Computed values

* Hf<sub>2</sub>ZrTiTe<sub>8</sub> (C2/m, monoclinic), two-dimensional crystal, thickness 1 layer: r2SCAN+D3(BJ) ⟨d<sub>NN</sub>⟩ 2.845 angstrom, vertical distance between the top and bottom atoms 3.556 angstrom, length of lattice vector a 3.939 angstrom, unit-cell parameter b 13.63 angstrom
* FeRh<sub>2</sub>S<sub>4</sub> (I4<sub>1</sub>/amd, tetragonal), nickel-on-iron substitution (NiFe), on 1 of 4 sublattice sites: SCAN+rVV10 electronic density of states near the Fermi level (within about 0.4 eV) 0.535 states/eV per atom
* Y2Rh2Zn (C2/c): GGA-PBEsol lowest optical phonon frequency at Γ (imaginary shown as negative) 74.43 1/cm
* Au<sub>2</sub>BrI, chlorine-on-iodine substitution (ClI) in a sheet, on 1 of 9 sublattice sites: HISS calculated largest E<sub>g</sub> near the Fermi energy 3.318 eV, calculated E<sub>LUMO</sub> − E<sub>HOMO</sub> 3.318 eV
* Mg<sub>3</sub>SnSe<sub>4</sub> (I-42m, tetragonal), (100)-oriented surface, 15.4 Å thin film: r2SCAN+D3(BJ) ionisation energy 5.48 eV
* LuAgTe<sub>2</sub> (P-3m1, trigonal), (11-20)-oriented surface, 10.6 Å thin film: HSE12s ionisation energy 5.61 eV
* NiCuTe (F-43m), (110) surface, 10.2 Å film: OFR2 electronic density of states near the Fermi level (within about 0.2 eV) 0.502 states/eV per atom
* Sc<sub>3</sub>Pt<sub>2</sub>Al (Immm, orthorhombic), (100)-oriented surface, 7.1 Å thin film: HISS+SOC (remark: doubtful: it includes the strain energy of another functional's geometry) surface energy per unit area 1.49 J m⁻²
* CeCu2Si2 (cerium copper silicide), slab model of the (100) surface, about 8 Å thick, with Y for the outermost Ce: r²SCAN electronic density of states near the Fermi level (within about 0.2 eV) 0.736 states/eV per atom
* SrRhCoAs2 (I-4m2), (100) surface, 7.8 Å film: r²SCAN electron work function 4.03 eV
* Sc<sub>2</sub>InN (Cmcm, orthorhombic), (001)-oriented surface, 9.0 Å thin film: r2SCAN+D3(BJ)-ATM electron work function 3.37 eV
* CaZr<sub>4</sub>Zn<sub>5</sub> (P4/mmm, tetragonal), (101)-oriented surface, 9.9 Å thin film: HSEsol calculated E<sub>g</sub> 0.00 eV